formula & space group & case & method & volume [Å³ per atom] \\
\hline
Na4H2O2BrCl & Pm & uniaxially strained by -3% along [010] & CAM-B3LYP & 15.9 \\